Calculated properties

When the (110) surface of Ta5Fe [P4/mmm] (slab thickness = 9.0 Å) is calculated with r²SCAN, the specific surface energy is 2.62 J m-2.
We ran PBEsol on a thin (001)-oriented layer of PtCu2 (thickness t ≈ 11 Å) and found that its mean density of states in a window of roughly ±0.2 eV centred on EF is 0.480 states/eV per atom.